SiOCH, modeled as methylated amorphous SiO₂ with 2.8 Si-CH₃ and 1.4 OH per nm², tris(acetylacetonato)iridium adsorbed on a full inhibitor layer of (dimethylamino)trimethylsilane (bound by SiMe3(NMe2) + H* → SiC3H9* + C2H7N; 0.7 per nm²), 1.45 nm² supercell / ωB97M-V//r²SCAN+rVV10 (remark: not checked against measurements; crowded by its periodic images; one patch of a glass that a learned potential made; the slab may have a lower form) / molecular E_ads, negative for exothermic adsorption -1.16 eV